First-principles data

Compound	Case	Functional	Remark	Result
Ni-doped Σ9 (221)[1-10] symmetric tilt grain boundary in bcc Mo	most stable interstitial site, one solute atom per 0.89 nm²	r2SCAN	this method missed its lab check	solute segregation energy, referenced to a substitutional site in bulk Mo (negative values favour segregation) -1.62 eV
silver segregated at the Mo(110)∥TiN(001) coincidence interface	substituting on the most compressed Mo site, one solute atom per 0.84 nm², matched at 12:10 surface cells, rotated by 26.2°, TiN strained by -1.9% and -4.1%	r2SCAN	not checked against measurements; an idealized interface, with no sites tried inside the TiN	solute segregation energy, referenced to a substitutional site in bulk Mo (negative values favour segregation) -0.25 eV
Zn segregant at the Ta-terminated Mo(110)/WC-type TaN(0001) coincidence interface	one solute atom per 1.05 nm², matched at 15:14 surface cells, rotated by 0.4°, TaN strained by 1.4% and -0.7%	PBEsol	not checked against measurements; an idealized interface, with no sites tried inside the TaN	E<sub>seg</sub>,min (from a bulk Mo substitutional site, negative if bound) -0.26 eV